Calculated properties

## Gd2Mo3O12 (No. 113), point defect Cl_O (site 3 of 4), 1 in every 24 substituted
MS1 results
remark: doubtful
net spin moment of the cell: 27 μB
largest spin moment on one atom: 6.817 μB